First-principles data

An O atom (bonded to 1 In, 1 Ga and 1 Zn; to 2 In and 1 Ga without the defect; 2.52 Å from the defect) at an O vacancy (charge +2; the missing O was bonded to 1 In and 3 Zn; nearest metals Zn at 1.9 Å, Zn at 2.1 Å, In at 2.6 Å, Zn at 2.9 Å and Ga at 3.3 Å) in a-InGaZnO4 (cooling rate 270 K/ps) was studied in r²SCAN (remark: such values missed their lab check; a learned potential made the glass; includes a lasting rearrangement of the glass; the sign means little, as η is near 1), where its ¹⁷O quadrupole coupling C_Q (eQV_zz/h) equals 5.10 MHz and its EFG tensor asymmetry equals 0.93.